DFT results

- InPo (Pm-3m): r2SCAN, intrinsic part, bands filled at 300 K r2SCAN spin Hall conductivity with spin polarization parallel to the spin current 0 ħ/e S/cm, σ_SH (r2SCAN) 721 ħ/e S/cm
- rhombohedral RbKAs (R-3m, #166), (10-11) surface plane: r2SCAN meta-GGA surface energy 0.24 J/m2
- monoclinic SnWMo2O8 (Cm, #8), temperature: 300, carriers: electrons, doping: 19: r2SCAN meta-GGA second-best-axis μ_n at room temperature computed with AMSET 5 cm²/(V s), Fröhlich scattering fraction for electrons in the impurity-free crystal at room temperature 93 %, inverse electron lifetime due to polar phonons in the impurity-free crystal at room temperature 74.7 per ps, electron mobility at n = 10¹⁹ cm⁻³ and 300 K (AMSET) 5 cm²/(V s), AMSET n-type conductivity at room temperature for n = 10¹⁹ cm⁻³ 7 S/cm, maximum n-type power factor along the best axis at room temperature (AMSET) 25.8 μW/(cm K²)
- tetragonal Ba2GeSb4S10 (P42/mbc, #135): r2SCAN+rVV10 bulk modulus B_0 26 GPa
- rhombohedral AgCdTiNbO6 (R3, #146): HSE06 hybrid DFT ΔE_f -2.13 eV atom⁻¹
- Fe3Al4Ti9N16 (P3m1), wavelength: 555, thickness: 200: r2SCAN, from the optical spectrum intraband plasma frequency 2.48 eV
- tetragonal K2CoV2O7 (P-421m, #113): r2SCAN+U ΔE_f -2.26 eV atom⁻¹
- Sr4O3 (R-3m): r2SCAN+rVV10 density 4.51 g/cm3, decomposition energy ΔE_d (compound minus competing phases) 71 meV atom⁻¹, E_coh 4.87 eV atom⁻¹, DOS at E_F 0.19 per eV per atom
- CrTiO3 (R3c): r2SCAN meta-GGA bulk modulus B_0 224 GPa
- cubic V6GeAs (Pm-3, #200): linear response in r2SCAN λ_ep 0.90
- tetragonal Ba2SnSbO6 (I4/mmm, #139): r2SCAN+rVV10 elastic shear modulus 86 GPa, Young's modulus 217 GPa
- tetragonal Mn3Al5 (I4/mmm, #139): r2SCAN meta-GGA magnetic moment per atom 0.35 μ_B/atom
- La2ZnSnO6 (P21/c): r2SCAN meta-GGA magnetic moment per atom 0.00 μ_B/atom
- triclinic Li4Al4Ti2Nb4WO25 (P1, #1): r2SCAN meta-GGA V/N 11.4 Å^3/atom
- monoclinic PbLaBi3Nb2O11Te (P21/m, #11): HSE06 hybrid DFT calculated E_gap 0.00 eV
- orthorhombic Rb2O2 (dirubidium peroxide) (Immm, #71): r2SCAN meta-GGA density 3.80 g/cm3, decomposition energy ΔE_d (compound minus competing phases) -94 meV atom⁻¹, E_coh 2.91 eV atom⁻¹ [observed: density = 3.8 g/cm³]